According to r2SCAN+rVV10, I-4 ZnAl2Se4(100) on I-42d ZnGeP2(100) has a W_sep of 1.46 J/m², a shortest interatomic distance across the interface of 2.29 angstrom and an interface dipole Δ of 0.76 eV.
At the r2SCAN+rVV10 level, the tetragonal InBi (001)/rhombohedral NaTlO2 (10-14) interface (remark: this method failed a lab check: work of separation) shows a W_sep of 0.35 J/m².
According to r2SCAN+rVV10, the NaCl-type HoAs (100)/β-Ta2N (11-2-1) interface has a W_sep of 2.05 J/m², a shortest interatomic distance across the interface of 2.42 angstrom and a contact potential difference of -0.34 eV.
At the r2SCAN+rVV10 level, Fm-3m Cu(111) on P-3m1 CaZn2P2(0001) (remark: this method failed a lab check: work of separation) shows a W_sep of 1.68 J/m².
At the r2SCAN+rVV10 level, the hexagonal Sc5Si3 (10-10)/tetragonal CuAlS2 (101) interface (remark: this method failed a lab check: work of separation) shows a W_sep of 2.13 J/m².
According to r2SCAN+rVV10, the cubic NiAl (110)/tetragonal PrSF (001) interface (remark: this method failed a lab check: work of separation) has a W_sep of 0.98 J/m².
At the r2SCAN+rVV10 level, Pnma Ca2SiO4(100) on R-3c AlF3(11-20) shows a W_sep of 2.04 J/m², a shortest interatomic distance across the interface of 1.83 angstrom and an interface dipole Δ of -4.24 eV.
At the r2SCAN+rVV10 level, Fd-3m Ge(111) on R-3c Al2O3(0001) shows a W_sep of 0.79 J/m², a shortest interatomic distance across the interface of 1.99 angstrom and an interface dipole Δ of 1.17 eV.
At the r2SCAN+rVV10 level, the hexagonal Cr2AlC (0001)/cubic MgAl2O4 (111) interface (remark: this method failed a lab check: work of separation) shows a W_sep of 2.91 J/m².
According to r2SCAN+rVV10, Cd(0001) on BeO(10−10) (wurtzite structure) (remark: this method failed a lab check: a work of adhesion's change between two substrates) has a W_sep of 0.41 J/m², a work of adhesion (limited to the metal's work of cohesion) of 0.41 J/m² and a contact angle (CA) of 96 deg.
According to r2SCAN+rVV10, the fluorite-type NiSi2 (111)/hexagonal ZnO (0001)A interface (remark: this method failed a lab check: work of separation) has a W_sep of 2.22 J/m².
According to r2SCAN+rVV10, Bi (0001) deposited on Si2N2O (110) (sinoite type) (remark: this method failed its lab check) has a W_sep of 0.55 J/m², a work of adhesion (limited to the metal's work of cohesion) of 0.55 J/m² and a contact angle (CA) of 39 deg.